First-principles data

| Crystal | Functional | Shear modulus [GPa] | Young's modulus [GPa] | experiment |
|---|---|---|---|---|
| celsian (BaAl2Si2O8) | r2SCAN | 38 | 101 | Young's modulus 100 GPa (celsian, ceramic) |